Simulation summary

We ran r²SCAN on NaSmS2 [R-3m] (at 600 K) and found that its median group velocity of heat-carrying phonons along the direction of highest thermal conductivity is 1.8 km s⁻¹ and its median lifetime of heat-carrying phonons along the direction of highest thermal conductivity is 3.2 ps.
When BaCr(PO4)2 [C2/m] (at 300 K) is calculated with r2SCAN+U, the median velocity of phonons carrying heat along the worst-conducting direction is 1.9 km s⁻¹ and the median lifetime of the phonons responsible for heat conduction along the hardest heat-flow direction is 8.5 ps.
We ran r²SCAN on triclinic Nb2Cu3O8 [No. 2] (at a temperature of 600 K) and found that its median velocity of phonons carrying heat along the worst-conducting direction is 1.4 km s⁻¹ and its median lifetime of the phonons responsible for heat conduction along the hardest heat-flow direction is 1.8 ps.
When monoclinic TiLuO3Cl [No. 12] (at a temperature of 300 K) is calculated with r²SCAN, the median group velocity of heat-carrying phonons along the direction of highest thermal conductivity is 2.2 km s⁻¹ and the median lifetime of heat-carrying phonons along the direction of highest thermal conductivity is 5.4 ps.